1. non-crystalline InGaZnO4 formed by cooling at 3 kelvin per picosecond, O atom (bonded to 2 In and 1 Ga; 3.89 Å from the defect) at an O vacancy holding one H (charge +1; as H on metal; the missing O was bonded to 1 In and 2 Ga; nearest metals Ga at 1.5 Å, Ga at 2.0 Å, In at 2.5 Å, In at 3.2 Å and Ga at 3.6 Å): HSE06 on r²SCAN geometries (remark: such values missed their lab check; a learned potential made the glass; includes a lasting rearrangement of the glass) ¹⁷O quadrupolar coupling constant C_Q 5.01 MHz